Calculated properties

We ran r2SCAN+rVV10 on ordered Mg0.5Zn0.5GeAs0.5P1.5 (P1) and found that its density ρ is 3.91 g cm⁻³, its E_hull (compound itself excluded from the hull) is 27 meV/atom and its cohesive energy (E_coh) is 3.47 eV/atom.
When hexagonal WS2 is calculated with HSE, the theoretical band gap is 1.76 eV. As measured, WS2 (P63/mmc) has a band gap of 1.4 eV (bulk, indirect).
When CrRuRh2InAs12 (P-1) is calculated with r²SCAN, the total magnetic moment per atom is 0.17 Bohr magnetons per atom.
We ran r²SCAN on Gd3Al5O12 (Ia-3d) and found that its V/N is 11.1 Å^3/atom.
When LaC (I4/mmm) is calculated with r2SCAN+rVV10, the density ρ is 6.20 g cm⁻³, the cohesive energy (E_coh) is 5.74 eV/atom and the electronic DOS g(EF) is 0.701 per eV per atom.
When Sc3IrV4O16 (C2/m) is calculated with r2SCAN+U, the V/N is 12.8 Å^3/atom.
When Nb2Mo2MnBeAlSi (P4/mbm) is calculated with r²SCAN, the K0 is 187 GPa.
When Li2PbMgSn2O8 (P43212) is calculated with r²SCAN, the density ρ is 5.89 g cm⁻³, the E_hull (compound itself excluded from the hull) is 15 meV/atom and the cohesive energy (E_coh) is 4.55 eV/atom.